Simulation summary

We ran RPBE on r2SCAN+rVV10 geometries on a shorted FeCAP made of (001)-oriented Pca21 Hf0.5Zr0.5O2 and Mo(110) electrodes (thickness: 8 cation planes, alloy: ordered, electrodes: bcc Mo strained to the film, model: abrupt, single-domain, P reference: cubic fluorite, top interface: 100% Y on the outermost cation sites and 1/2 O removed per site, P direction: bottom to top) (remark: not checked against measurements) and found that its top-contact Schottky barrier for electrons minus that of the stoichiometric contact is -0.48 eV.

When a shorted capacitor of polar (Pca21) Hf0.5Zr0.5O2 (111) between Ru(0001) electrodes (6 cation planes thick, ordered alloy, hcp Ru strained to fit the film, abrupt single-domain model, polarization counted from cubic fluorite, with 1/2 N added for each outermost cation at its top interface, polarized away from the top interface) is calculated with LDA on r2SCAN+rVV10 geometries (remark: not checked against measurements), the top-contact Schottky barrier for electrons minus that of the stoichiometric contact is 0.27 eV.